Computed values

rev-vdW-DF2 run on substitutional Ni impurity at a lattice site 4.4 Å beneath the (110) surface of W (remark: this method missed its lab check on pure metals) finished: E_f(Ni_W) referenced to solid W and FM bulk Ni = 1.07 eV
scalar-relativistic r²SCAN run on arsenic–technetium neutral-atom pair in isolation, lowest-energy spin-unrestricted solution found finished: excess of α over β electrons at an interatomic distance of 0.8 Å = 0.00, excess of α over β electrons at an interatomic distance of 0.9 Å = 0.00, excess of α over β electrons at an interatomic distance of 1 Å = 0.00, excess of α over β electrons at an interatomic distance of 1.1 Å = 0.00, excess of α over β electrons at an interatomic distance of 1.3 Å = 2, excess of α over β electrons at an interatomic distance of 1.4 Å = 2
HSE06 run on interface between SiO₂ and Si(001) in model 2, Si dangling bond (backed by three Si, a centre of the Pb family) near the interface, 1.2 Å into the Si from interface 2, total charge 0, reaction: Si-H + HF → Si-F + H2 (remark: one path at one site in one model; the products have a lower arrangement; not checked against measurements) finished: ΔE of the final state (reference: passivated site alone at q = 0 and free HF) = -0.10 eV
RPBE on rescaled r²SCAN geometries run on CoSi [P2₁3], O at a vacancy trap on the Si sublattice, O coordinated by 1 Si and 3 Co, vacancy formation energy included, O referenced to O₂ gas and removed Si to elemental Si (remark: not checked against measurements) finished: solution energy without ZPE correction = 2.10 eV, ZPE-corrected solution energy (ZPE from r2SCAN) = 2.14 eV
HSE06 on r²SCAN geometries run on InGaZnO4 (R3m) with W on 11.1% of the In sites (1.4×10²¹ cm⁻³), crystal with Ga and Zn in separate layers, periodic array of neutral dopants, at the undoped r2SCAN lattice, site symmetry m, no spin-orbit coupling (remark: this method missed its lab check; dopant states pin the Fermi level, so the carrier count is an estimate) finished: EF − EV = 3.535 eV, increase in the optical gap ΔEg,opt = 0.541 eV
r²SCAN on r²SCAN+rVV10 geometries run on Mo(110) with half a monolayer of O adsorbed at three-fold hollows in a (2×1) pattern, surface Mo atom (bonded to O and 10 Mo, and to O and C of the adsorbate; 1.2 Å below the adsorbate-free surface's top heavy atom; one of 2 alike) beside intact adsorbed CoCp(CO)2, at a coverage of 0.89/nm² finished: Q_Bader of Mo (ground state) = 0.61 e, Bader charge on Mo in the core-hole state, including the charge of the hole = 0.15 e, CLS_max − CLS_min for Mo 3d5/2 over like atoms (initial state) = 0.09 eV
ωB97M-V//PBE0-D3(BJ) run on gaseous Mo(CO)5(SMe2) finished: ground-state spin multiplicity, M = 2S + 1 = 1
CCSD(T) with measured sublimation enthalpies and rev-vdW-DF2's formation energy of the solid run on reaction Ti(C6H6)2(g) + 1/2 [AlCl3]2(g) + 3/2 H2(g) → TiAl(s) + 2 C6H6(g) + 3 HCl(g) finished: ΔrH(298 K) = 3.18 eV
RPBE run on V_O near the a-Al₂O₃/a-In₃GaZn₂O₈ interface, 2.6 Å into the amorphous In3GaZn2O8 from interface 1, total charge 0, reaction: the O vacancy + H2 → 2 H on its cations (remark: one path at one site in one model; the reactants have a lower arrangement; not checked against measurements) finished: energy barrier from the initial state to the transition state = 0.22 eV, energy difference between final and initial states, E_f − Ei = -0.48 eV
r²SCAN+rVV10 run on amorphous HfO₂ with 6.7 OH per 100 Å² of surface, reaction C2H5O* + H2 → EtOH + H* at a full inhibitor layer of ethanol (bound by EtOH + OH* → C2H5O* + H2O; 5.9 per nm²), in-plane cell area 1.19 nm² (remark: this method missed its lab check on layers' densities and losses; one patch of a glass that a learned potential made; the reference surface relaxed to a lower form) finished: activation barrier relative to the adsorbed state = 1.17 eV, saddle-point energy relative to the isolated reactants = 1.03 eV, reaction energy before product desorption, relative to the separated reactants = 0.93 eV, reaction energy from the separated reactants to the separated products = 1.65 eV, byproduct desorption energy, E_des = 0.72 eV
r²SCAN with a full core hole run on amorphous In-Ga-Zn oxide (In:Ga:Zn = 1:1:4), O atom (neighbours Zn at 1.91 Å (which has 4 O), Zn at 1.93 Å (4 O), Zn at 2.02 Å (3 O), Zn at 2.14 Å (3 O); 2.83 Å from the defect) at an O vacancy (charge 0; the missing O was bonded to 4 Zn; nearest metals Zn at 1.7 Å, Zn at 1.9 Å, Zn at 1.9 Å, Zn at 3.0 Å and In at 3.4 Å), 1 eV broadening, energy scale calibrated to ZnO's measured peak (remark: not checked against measurements; a learned potential made the glass) finished: O K-edge XANES peak height (absolute cross section, peak 1 of 2) = 1.11 Mb, σ_abs at O K-edge peak 2 of 2 = 0.48 Mb
ωB97M-V/SMD//B3LYP-D4 run on Sn(CH₃)(OH)₂-OSn(OH)₂CH₃ in an aqueous medium, starting structure, before any attack on the bond at the dash finished: Wiberg bond order (WBO) of the tin–oxygen bond to the leaving group = 0.67, intrinsic atomic orbital partial charge on the central tin atom = 1.85 e, leaving-oxygen IAO charge = -1.05 e, highest occupied orbital eigenvalue εH = -10.614 eV, LUMO energy level (E_LUMO, potentially a diffuse state) = 0.125 eV
scalar-relativistic PBE0 run on fluorine–niobium neutral-atom pair in isolation, lowest electronic state found, relative to the separated-atom limit (remark: not checked against measurements) finished: pair interaction energy at an interatomic distance of 0.5 Å = 753.5 eV, pair interaction energy at an interatomic distance of 0.6 Å = 424.0 eV, pair interaction energy at an interatomic distance of 0.7 Å = 236.4 eV, pair interaction energy at an interatomic distance of 0.8 Å = 133.2 eV, pair interaction energy at an interatomic distance of 0.9 Å = 76.81 eV, pair interaction energy at an interatomic distance of 1 Å = 44.85 eV
rev-vdW-DF2 on r²SCAN+rVV10 geometries run on BPSG (Si₂₈B₆P₄O₇₅ model, Si:B:P = 14:3:2), reaction B-O + HF → B-F + H-O of one molecule with one B-O bond, lowest of all such bonds tested (remark: the same calculation in r2SCAN+rVV10 missed its lab check on reaction energies; the glass is a bond-switching model; the attacked bond doesn't fully break) finished: ΔrE relative to the infinitely separated molecule and glass, negative if exoergic = -1.05 eV
r²SCAN ΔSCF run on α-Al₂O₃ [R3̄c], vacancy on the O sublattice (V_O), charge +2, atom: Al with 5 O at 1.78 to 1.94 Å, 2.2 Å from the defect (remark: such values missed their lab check, which had only other elements) finished: Al 2p core-level shift relative to the perfect crystal = 1.04 eV, initial-state term of ΔEB(Al 2p) (defective minus perfect crystal) = 1.05 eV, core-hole screening component of the aluminum 2p XPS chemical shift vs. the defect-free crystal = -0.01 eV
PBEsol on r²SCAN+rVV10 geometries run on a free-standing (101) film of 6 cation layers cut from tetragonal (P42/nmc) HfO2, indexed on a 3.6 × 3.6 × 5.2 Å cell, bare, doped with 2 Y for Hf and 1 O vacancy per 45 Å² cell, dopants in the middle layers (remark: not checked against measurements; the doped film is only metastable) finished: solution energy with chemical potentials set by bixbyite-type Y₂O₃ and m-HfO₂ = -0.202 eV per Y, magnitude of the doping-induced change in the vacuum-level step = 0.37 eV